crystal  space group  system  theory  remark  highest Γ-point phonon frequency [1/cm]
Al3N2As  I-4m2, no. 119  -  PET-OMAD-S (machine-learned potential)  without LO-TO splitting  599
CoPd2  Cmcm, no. 63  -  MACE-MPA-0 (machine-learned potential)  without LO-TO splitting  206
MgNi2B2  I4/mmm  -  PBEsol  without LO-TO splitting  707
GaAl5P5As  P3m1  -  PET-OMAD-S (machine-learned potential)  without LO-TO splitting  463
FeMnCo2Pd8  P-31m, no. 162  -  MACE-MPA-0 (machine-learned potential)  without LO-TO splitting  240
MnIr2  Cmcm, no. 63  -  SevenNet-0 (machine-learned potential)  not the ground state; without LO-TO splitting  221
Pt3Ti2CuAl6  Cmmm, no. 65  -  PET-OMat-S (machine-learned potential)  without LO-TO splitting  377
Ca3Ga2O6  I4/mmm, no. 139  -  MACE-MPA-0 (machine-learned potential)  without LO-TO splitting  666
Rh7Tl  Fm-3m, no. 225  -  HSE06  without LO-TO splitting  247
Ca2Ag3Ga  R-3m, no. 166  -  PBEsol  without LO-TO splitting  198
Pb5Si10C  P3m1, no. 156  -  MACE-MPA-0 (machine-learned potential)  without LO-TO splitting  515
NiAgF4  Cmmm, no. 65  -  PBEsol  without LO-TO splitting  551
Ca2RuAu3O6  C2/m, no. 12  -  MACE-MPA-0 (machine-learned potential)  without LO-TO splitting  535
SrRu2S6  P-31m, no. 162  -  PBEsol  without LO-TO splitting  373
C16H4F6P2Se2  P-1, no. 2  -  HSE06+D3(BJ)  without LO-TO splitting  3252
HfV6Mn2  C2/m  -  PET-OMat-S (machine-learned potential)  without LO-TO splitting  299
RbKNaSb  P6_3mc, no. 186  -  PBEsol  without LO-TO splitting  150
Co3Zn2B2  Cmmm, no. 65  -  PBEsol  without LO-TO splitting  845
GaAlBAs3  Cm, no. 8  -  PET-OMAD-S (machine-learned potential)  without LO-TO splitting  599
La6CoSn2  P-62m, no. 189  -  PET-OMat-S (machine-learned potential)  without LO-TO splitting  122
Cu3AgGa5  I-4m2, no. 119  -  PET-OMAD-S (machine-learned potential)  without LO-TO splitting  232
Ir4Ag3  I4/mmm, no. 139  -  SevenNet-l3i5 (machine-learned potential)  without LO-TO splitting  209
C11H12FIN4O3  P1, no. 1  -  rVV10  doubtful: the cell isn't fully relaxed; without LO-TO splitting  3548
ordered Mg0.8Zn0.2Te  R3m, no. 160  -  PET-OMAD-S (machine-learned potential)  without LO-TO splitting  279
Pu2SOF2  P-4m2, no. 115  -  SevenNet-l3i5 (machine-learned potential)  without LO-TO splitting  360
Nb15Mo  Cmmm, no. 65  -  MACE-MPA-0 (machine-learned potential)  without LO-TO splitting  223
La2WO6  Pmn21  -  r²SCAN  without LO-TO splitting  888
RbMg2Zn2Bi3  R-3m  -  PET-MAD-S 1.6 (machine-learned potential)  without LO-TO splitting  295
ScTaMo4  C2/m, no. 12  -  PET-OMat-S (machine-learned potential)  without LO-TO splitting  263
C8H32B6CrO2  P21/c  at 4.5 GPa  r²SCAN+rVV10  not the ground state; without LO-TO splitting  3182
ordered Cd0.125Zn0.875Se  P3m1, no. 156  -  MACE-MPA-0 (machine-learned potential)  without LO-TO splitting  226
Cs2RhCl4IBr  I4mm, no. 107  -  MACE-MPA-0 (machine-learned potential)  doubtful: it relaxed to a cell whose proportions differ from the given one's by over 8%; without LO-TO splitting  261